DFT results

[DFT-r2SCAN] HfO6Ti2 (C2/m): formation energy from the elements = -3.42 eV atom⁻¹